With r²SCAN, we obtain for Au5AgY6 (space group Cmmm) an Y 4d PDOS per atom integrated over occupied states of 2.1, an Y 4d-band center vs. EF (occupied states) of -2.50 eV, an Ag 4d PDOS per atom integrated over occupied states of 9.7, an Ag 4d-band center vs. EF (occupied states) of -5.26 eV, an Au 5d PDOS per atom integrated over occupied states of 9.6 and an Au 5d-band center vs. EF (occupied states) of -5.05 eV. With r²SCAN, we obtain for Li2PuPN (space group I4/mcm) a Pu 6d PDOS per atom integrated over occupied states of 2.3, a normalized first moment of the occupied Pu 6d projected density of states about the VBM of -3.30 eV, a Pu 5f PDOS per atom integrated over occupied states of 5.2, a normalized first moment of the occupied Pu 5f projected density of states about the VBM of -1.01 eV, a P 3p PDOS per atom integrated over occupied states of 4.0 and a normalized first moment of the occupied P 3p projected density of states about the VBM of -1.83 eV. With r²SCAN, we obtain for InMg4 (space group I4/m) an In 5s PDOS per atom integrated over occupied states of 1.7, an In 5s-band center vs. EF (occupied states) of -5.66 eV, an In 5p PDOS per atom integrated over occupied states of 3.6 and an In 5p-band center vs. EF (occupied states) of -2.65 eV. With r²SCAN, we obtain for Cu15Ge4 (space group I-43d) a Cu 3d PDOS per atom integrated over occupied states of 9.8, a Cu 3d-band center vs. EF (occupied states) of -3.35 eV, a Ge 4s PDOS per atom integrated over occupied states of 1.5, a Ge 4s-band center vs. EF (occupied states) of -9.62 eV, a Ge 4p PDOS per atom integrated over occupied states of 3.6 and a Ge 4p-band center vs. EF (occupied states) of -4.38 eV. Calculations on Co3Gd2Si5 (space group Ibam) with r²SCAN yield a Gd 5d PDOS per atom integrated over occupied states of 2.5, a Gd 5d-band center vs. EF (occupied states) of -3.10 eV, a Gd 4f PDOS per atom integrated over occupied states of 7.1, a Gd 4f-band center vs. EF (occupied states) of -4.68 eV, a Co 3d PDOS per atom integrated over occupied states of 8.0 and a Co 3d-band center vs. EF (occupied states) of -1.84 eV. Calculations on wurtzite LiBr with r²SCAN yield a Br 4p PDOS per atom integrated over occupied states of 5.8 and a normalized first moment of the occupied Br 4p projected density of states about the VBM of -0.94 eV. Calculations on MgMn2Fe2P4O16 (space group Pm) with r2SCAN+U yield a Mn 3d PDOS per atom integrated over occupied states of 5.1, a Mn 3d-band center vs. EF (occupied states) of -3.56 eV, a Fe 3d PDOS per atom integrated over occupied states of 5.8, a Fe 3d-band center vs. EF (occupied states) of -6.07 eV, a P 3p PDOS per atom integrated over occupied states of 1.0 and a P 3p-band center vs. EF (occupied states) of -6.94 eV. With r²SCAN, we obtain for CuAgF6 (space group R-3) an Ag 4d PDOS per atom integrated over occupied states of 8.8, a normalized first moment of the occupied Ag 4d projected density of states about the VBM of -3.54 eV, a Cu 3d PDOS per atom integrated over occupied states of 8.7, a normalized first moment of the occupied Cu 3d projected density of states about the VBM of -3.46 eV, a F 2p PDOS per atom integrated over occupied states of 5.6 and a normalized first moment of the occupied F 2p projected density of states about the VBM of -2.57 eV. With r²SCAN, we obtain for BaScIn2 (space group P4/mmm) a Ba 5p PDOS per atom integrated over occupied states of 5.9, a Ba 5p-band center vs. EF (occupied states) of -14.25 eV, a Sc 3d PDOS per atom integrated over occupied states of 1.8, a Sc 3d-band center vs. EF (occupied states) of -1.57 eV, an In 5s PDOS per atom integrated over occupied states of 1.4 and an In 5s-band center vs. EF (occupied states) of -5.41 eV. Calculations on PuTl2NaI6 (space group R3) with r2SCAN+U yield an I 5p PDOS per atom integrated over occupied states of 5.3 and a normalized first moment of the occupied I 5p projected density of states about the VBM of -1.34 eV. With r²SCAN, we obtain for RhBaK2O4 (space group I-4m2) a K 3p PDOS per atom integrated over occupied states of 5.9, a normalized first moment of the occupied K 3p projected density of states about the VBM of -12.66 eV, a Ba 5p PDOS per atom integrated over occupied states of 5.9, a normalized first moment of the occupied Ba 5p projected density of states about the VBM of -11.51 eV, a Rh 4d PDOS per atom integrated over occupied states of 7.0 and a normalized first moment of the occupied Rh 4d projected density of states about the VBM of -3.37 eV. With r²SCAN, we obtain for AgRh2Ca5 (space group I4/mcm) a Rh 4d PDOS per atom integrated over occupied states of 9.0, a Rh 4d-band center vs. EF (occupied states) of -1.78 eV, an Ag 4d PDOS per atom integrated over occupied states of 9.9 and an Ag 4d-band center vs. EF (occupied states) of -5.03 eV. With r²SCAN, we obtain for Co8LaSi5 (space group I4/mcm) a Si 3p PDOS per atom integrated over occupied states of 3.0 and a Si 3p-band center vs. EF (occupied states) of -4.66 eV. With r2SCAN+U, we obtain for CoZnRb2F6 (space group Fm-3m) a Rb 4p PDOS per atom integrated over occupied states of 6.0, a normalized first moment of the occupied Rb 4p projected density of states about the VBM of -8.42 eV, a Zn 3d PDOS per atom integrated over occupied states of 10, a normalized first moment of the occupied Zn 3d projected density of states about the VBM of -4.10 eV, a Co 3d PDOS per atom integrated over occupied states of 7.1 and a normalized first moment of the occupied Co 3d projected density of states about the VBM of -2.11 eV. Calculations on AmCa2SbO6 (space group Pc) with r²SCAN yield an Am 6d PDOS per atom integrated over occupied states of 1.2, a normalized first moment of the occupied Am 6d projected density of states about the VBM of -3.94 eV, an Am 5f PDOS per atom integrated over occupied states of 6.2, a normalized first moment of the occupied Am 5f projected density of states about the VBM of -0.56 eV, a Sb 5s PDOS per atom integrated over occupied states of 0.7 and a normalized first moment of the occupied Sb 5s projected density of states about the VBM of -8.77 eV. With r²SCAN, we obtain for Al2HfSc5 (space group Pbam) a Sc 3d PDOS per atom integrated over occupied states of 1.9, a Sc 3d-band center vs. EF (occupied states) of -1.20 eV, a Hf 5d PDOS per atom integrated over occupied states of 3.1, a Hf 5d-band center vs. EF (occupied states) of -1.44 eV, an Al 3p PDOS per atom integrated over occupied states of 2.7 and an Al 3p-band center vs. EF (occupied states) of -2.02 eV. Calculations on Sr3NiP2 (space group Pnma) with r2SCAN+rVV10 yield a Ni 3d PDOS per atom integrated over occupied states of 9.1, a normalized first moment of the occupied Ni 3d projected density of states about the VBM of -1.42 eV, a P 3p PDOS per atom integrated over occupied states of 4.7 and a normalized first moment of the occupied P 3p projected density of states about the VBM of -2.72 eV. Calculations on VYCa2O6 (space group P2_1/c) with r²SCAN yield an Y 4d PDOS per atom integrated over occupied states of 1.3, a normalized first moment of the occupied Y 4d projected density of states about the VBM of -2.40 eV, a V 3d PDOS per atom integrated over occupied states of 2.8, a normalized first moment of the occupied V 3d projected density of states about the VBM of -3.40 eV, an O 2p PDOS per atom integrated over occupied states of 5.0 and a normalized first moment of the occupied O 2p projected density of states about the VBM of -1.78 eV. Calculations on Cd3Tl2F8 (space group C2/m) with r²SCAN yield a F 2p PDOS per atom integrated over occupied states of 5.7 and a normalized first moment of the occupied F 2p projected density of states about the VBM of -2.63 eV. With r²SCAN, we obtain for Sc6C2ON2 (space group C2/m) a N 2p PDOS per atom integrated over occupied states of 4.3 and a N 2p-band center vs. EF (occupied states) of -3.43 eV. Calculations on Pd3K4CsF12 (space group Im-3) with r²SCAN yield a Cs 5p PDOS per atom integrated over occupied states of 5.9, a Cs 5p-band center vs. EF (occupied states) of -7.23 eV, a K 3p PDOS per atom integrated over occupied states of 6.0, a K 3p-band center vs. EF (occupied states) of -11.21 eV, a Pd 4d PDOS per atom integrated over occupied states of 8.2 and a Pd 4d-band center vs. EF (occupied states) of -1.57 eV. Calculations on MnCo2Li5O8 (space group P1) with r2SCAN+U yield a Co 3d PDOS per atom integrated over occupied states of 7.1, a normalized first moment of the occupied Co 3d projected density of states about the VBM of -2.78 eV, a Mn 3d PDOS per atom integrated over occupied states of 4.8, a normalized first moment of the occupied Mn 3d projected density of states about the VBM of -3.96 eV, an O 2p PDOS per atom integrated over occupied states of 5.1 and a normalized first moment of the occupied O 2p projected density of states about the VBM of -2.89 eV. With r²SCAN, we obtain for OsScBiO6 (space group P-31c) an Os 5d PDOS per atom integrated over occupied states of 5.1, an Os 5d-band center vs. EF (occupied states) of -5.27 eV, an O 2p PDOS per atom integrated over occupied states of 4.9 and an O 2p-band center vs. EF (occupied states) of -3.86 eV. With r²SCAN, we obtain for ZnNi5Sc4 (space group P4/mmm) a Sc 3d PDOS per atom integrated over occupied states of 2.0, a Sc 3d-band center vs. EF (occupied states) of -2.19 eV, a Ni 3d PDOS per atom integrated over occupied states of 8.9, a Ni 3d-band center vs. EF (occupied states) of -2.01 eV, a Zn 3d PDOS per atom integrated over occupied states of 10 and a Zn 3d-band center vs. EF (occupied states) of -7.44 eV.